{"formula": "the gas-phase oxidative addition Ir(CH2CHCH2)(CO)3 + H2O → IrH(CH2CHCH2)(OH)(CO)3", "xc": "ωB97X-D3(BJ)", "Mayer bond order of the new Ir-H bond in the product": 0.83}